Simulation summary

formula	space group	theory	sizes of spin moments (with spin-orbit coupling, Ce) [μB]
CeTh₅N₆	C2/m	r2SCAN meta-GGA	0.67